[transition-state theory on ωB97M-V//r2SCAN+rVV10] SiOCH, modeled as methylated amorphous SiO₂ with 2.8 Si-CH₃ and 1.4 OH per nm², reaction C-H* + RuO4 → C-(RuO4·H)* at a full inhibitor layer of HCOOH (bound by HCOOH + OH* → CHO2* + H2O; 1.4 per nm²), less one molecule per cell,, surface cell area 1.45 nm², p = 10 Pa (remark: not checked against measurements; its electronic state is in doubt; one patch of a glass that a learned potential made; the product can fall back, so it assumes a further step that takes 1 s; the slab may have a lower form; with estimated vibrations): log10 of the net rate per site in s⁻¹, ignoring competing reactions (150 °C) = -9.0, log10 of the net rate per site in s⁻¹, ignoring competing reactions (250 °C) = -7.3, log10 of the net rate per site in s⁻¹, ignoring competing reactions (350 °C) = -6.1
[transition-state theory on rev-vdW-DF2//r2SCAN+rVV10] amorphous Al₂O₃ with 7.2×10¹⁴ OH/cm², reaction Ru(tmm)(CO)3 → Ru(tmm)(CO)2* + CO (Ru(tmm)(CO)3 = tricarbonyl(trimethylenemethane)ruthenium) at a full inhibitor layer of ethanol (bound by EtOH + OH* → C2H5O* + H2O; 5.4 per nm²), less one molecule per cell,, surface cell area 1.11 nm², p = 10 Pa (remark: not checked against measurements; a product has no bond to the surface, and might desorb; no saddle was found; one patch of a glass that a learned potential made; the products lie above the transition state; the slab has a lower form; with estimated vibrations): log10 of the net rate per site in s⁻¹, ignoring competing reactions (150 °C) = -24.8, log10 of the net rate per site in s⁻¹, ignoring competing reactions (250 °C) = -19.9, log10 of the net rate per site in s⁻¹, ignoring competing reactions (350 °C) = -16.6
[transition-state theory on optB88-vdW//r2SCAN+rVV10] bare W(110), reaction MoCl5 → MoCl4* + Cl* at a full inhibitor layer of dichlorodimethylsilane (bound by SiMe2Cl2 → SiC2H6* + 2 Cl*; 2.0 per nm²), less one molecule per cell,, 1.48 nm² cell, gas at 10 Pa (remark: not checked against measurements; from a constrained structure, not a true saddle; the inhibitors move aside, over an unknown barrier; the product can fall back, so it assumes a further step that takes 1 s; with estimated vibrations): log10 of the net rate per site in s⁻¹, ignoring competing reactions (250 °C) = -3.1, log10 of the net rate per site in s⁻¹, ignoring competing reactions (400 °C) = -2.2, log10 of the net rate per site in s⁻¹, ignoring competing reactions (550 °C) = -1.6
[transition-state theory on optB88-vdW//r2SCAN+rVV10] Cu(111) (clean surface), reaction Hf(NMe2)4 → Hf(NMe2)3* + NMe2* (Hf(NMe2)4 = tetrakis(dimethylamido)hafnium) at a full inhibitor layer of ethanol (bound by EtOH → C2H5O* + ½ H2; 4.7 per nm²), less one molecule per cell,, surface cell area 1.48 nm², p = 10 Pa (remark: not checked against measurements; a product has no bond to the surface, and might desorb; an unconfirmed saddle; includes a rearrangement of the surface; the inhibitors move aside, over an unknown barrier; the product can fall back, so it assumes a further step that takes 1 s; with estimated vibrations): log10 of the net rate per site in s⁻¹, ignoring competing reactions (150 °C) = -5.9, log10 of the net rate per site in s⁻¹, ignoring competing reactions (250 °C) = -7.1, log10 of the net rate per site in s⁻¹, ignoring competing reactions (350 °C) = -8.9
[transition-state theory on r2SCAN+rVV10] amorphous Si₃N₄, surface groups: 4.3 NH₂/nm² + 4.3 NH/nm², reaction [C6H3N3]H* + RuO4 → [C6H3N3]ORuO2(OH)* at a full inhibitor layer of benzotriazole (bound by benzotriazole + NH2* → C6H4N3* + NH3; 3.4 per nm²), less one molecule per cell,, surface cell area 1.16 nm², p = 10 Pa (remark: not checked against measurements; its edge-sharing tetrahedra may be unusually reactive; one patch of a glass that a learned potential made; the slab has a lower form; with estimated vibrations): log10 of the net rate per site in s⁻¹, ignoring competing reactions (150 °C) = -4.2, log10 of the net rate per site in s⁻¹, ignoring competing reactions (250 °C) = -3.3, log10 of the net rate per site in s⁻¹, ignoring competing reactions (350 °C) = -2.7
[transition-state theory on r2SCAN+rVV10] bare TiN(100), reaction Ru(chd)(CO)3 → Ru(chd)(CO)2* + CO* (Ru(chd)(CO)3 = tricarbonyl(1,3-cyclohexadiene)ruthenium) at a full inhibitor layer of butanal (bound by butanal → C4H7O* + ½ H2; 5.6 per nm²), 1.78 nm² cell, gas at 10 Pa (remark: not checked against measurements; a structure isn't fully relaxed; from a constrained structure, not a true saddle; its electronic state is in doubt; the final products' energy is unknown; with estimated vibrations): log10 of the net rate per site in s⁻¹, ignoring competing reactions (150 °C) = -59.4, log10 of the net rate per site in s⁻¹, ignoring competing reactions (250 °C) = -48.6, log10 of the net rate per site in s⁻¹, ignoring competing reactions (350 °C) = -41.2
[transition-state theory on rev-vdW-DF2//r2SCAN+rVV10] bare Ru(0001), reaction Ru(dmbd)(CO)3 → C9H9O3Ru* + H* (by C-H scission; Ru(dmbd)(CO)3 = tricarbonyl(2,3-dimethylbutadiene)ruthenium) at a full inhibitor layer of butanal (bound by butanal → C4H7O* + ½ H2; 3.8 per nm²), less one molecule per cell,, 1.57 nm² cell, gas at 10 Pa (remark: not checked against measurements; assumes that the H is carried off; with estimated vibrations): log10 of the net rate per site in s⁻¹, ignoring competing reactions (150 °C) = -5.1, log10 of the net rate per site in s⁻¹, ignoring competing reactions (250 °C) = -4.7, log10 of the net rate per site in s⁻¹, ignoring competing reactions (350 °C) = -4.3
[transition-state theory on ωB97M-V//r2SCAN+rVV10] amorphous HfO2 with 6.7 OH per nm², reaction O-[C4H12NSi]* + HfI4 → O-HfI3* + [C4H12NSi]I at a full inhibitor layer of bis(dimethylamino)dimethylsilane (bound by SiMe2(NMe2)2 + H* → SiC4H12N* + C2H7N; 1.7 per nm²), less one molecule per cell,, 1.19 nm² cell, gas at 10 Pa (remark: not checked against measurements; one patch of a glass that a learned potential made; with estimated vibrations): log10 of the net rate per site in s⁻¹, ignoring competing reactions (150 °C) = -4.6, log10 of the net rate per site in s⁻¹, ignoring competing reactions (250 °C) = -2.0, log10 of the net rate per site in s⁻¹, ignoring competing reactions (350 °C) = -2.0
[transition-state theory on optB88-vdW//r2SCAN+rVV10] bare Co(0001), reaction Ru(EtCp)2 → C14H17Ru* + H* (by C-H scission; Ru(EtCp)2 = bis(ethylcyclopentadienyl)ruthenium) at a full inhibitor layer of butanal (bound by butanal → C4H7O* + ½ H2; 6.1 per nm²), less one molecule per cell,, 1.47 nm² cell, gas at 10 Pa (remark: not checked against measurements; assumes that the H is carried off; the reference layer relaxed to a lower form; with estimated vibrations): log10 of the net rate per site in s⁻¹, ignoring competing reactions (150 °C) = -11.8, log10 of the net rate per site in s⁻¹, ignoring competing reactions (250 °C) = -9.8, log10 of the net rate per site in s⁻¹, ignoring competing reactions (350 °C) = -8.4
[transition-state theory on ωB97M-V//r2SCAN+rVV10] amorphous TiO₂ with 4.1×10¹⁴ OH/cm², reaction C2H5O* → C2H4 + O* + H* at a full inhibitor layer of ethanol (bound by EtOH + OH* → C2H5O* + H2O; 4.1 per nm²), 1.46 nm² of surface per supercell (remark: r2SCAN+rVV10 missed its lab check on layers' densities and losses; one patch of a glass that a learned potential made; the loss may only thin the layer): log10 of the net rate per site in s⁻¹, ignoring competing reactions (150 °C) = -7.0, log10 of the net rate per site in s⁻¹, ignoring competing reactions (250 °C) = -3.3, log10 of the net rate per site in s⁻¹, ignoring competing reactions (350 °C) = -0.8, log10 of the net rate per site in s⁻¹, ignoring competing reactions (450 °C) = 1.0
[transition-state theory on r2SCAN+rVV10] Mo(110) (clean surface), reaction [C4H7O]* + HfCl4 → Cl* + [C4H7O]HfCl3* at a full inhibitor layer of butanal (bound by butanal → C4H7O* + ½ H2; 5.9 per nm²), less one molecule per cell,, surface cell area 1.54 nm², p = 10 Pa (remark: not checked against measurements; an inhibitor lifts off the surface, over an unknown barrier; an unconfirmed saddle; includes a rearrangement of the surface; the product can fall back, so it assumes a further step that takes 1 s; the top may be a constrained point on the way into the layer; with estimated vibrations): log10 of the net rate per site in s⁻¹, ignoring competing reactions (150 °C) = -6.5, log10 of the net rate per site in s⁻¹, ignoring competing reactions (250 °C) = -7.8, log10 of the net rate per site in s⁻¹, ignoring competing reactions (350 °C) = -8.7